Simulation summary

Compound & Case & Theory & Remark & Result \\
\hline
otherwise H-covered Al0.5Ga0.5N(0001) & reaction NH2* + H* → NH3(g) (recombinative desorption) at two neighbouring top atoms (Ga-NH2 and Ga-H), H on three top atoms in four, 1.02 nm² cell & RPBE//r²SCAN+rVV10 & not checked against measurements; one random arrangement of the alloy; the surface rearranged as it relaxed & desorption energy of the gas-phase product 1.30 eV \\
β-Si₃N₄ (0001) slab with 6.0 surface NH₂ and 6.0 surface NH per square nanometer & etch step (*N)2(*NH)SiF + HF(g) + NH3(g) → (*N)(*NH)SiF2 + *NH + NH3(g) (HF breaking the Si-N back bond (to *N), with NH3 as the proton's relay), A = 1.50 nm² per surface cell & rev-vdW-DF2//r²SCAN+rVV10 & not checked against measurements; a better way to the gas may need less & product desorption energy 0.21 eV \\
hydroxylated bixbyite Y2O3(111), with 3.1 bridging OH per nm² & reaction O-H* + O-Y(C5H5)2* → (O)2Y(C5H5)* + CpH (later ligand exchange; following O-H* + YCp3 → O-Y(C5H5)2* + CpH; the grafted Y is bonded to one O and one OH of the surface), 1.94 nm² cell & ωB97M-V//r²SCAN+rVV10 & not checked against measurements; includes a rearrangement after desorption & desorption energy of the gaseous product -0.15 eV \\
(111) surface of germanium with one H atop every top-layer Ge atom & etch step (*Ge)GeBr3 + Br(g) → *Ge• + GeBr4(g) (Br• breaking the last Ge-Ge back bond; once the site has reacted with 2 HBr), A = 1.25 nm² per surface cell & r²SCAN+rVV10 & not checked against measurements; its electronic state is in doubt & product desorption energy 0.43 eV \\